Computed values

AlInS3 [Cc]; HSE06; density ρ 2.883 g/cc; average nearest-neighbor distance 2.276 angstrom; cell parameter a 10.03 angstrom; b lattice parameter 9.841 angstrom; length of lattice vector c 7.161 angstrom; β (conventional cell) 129.2 deg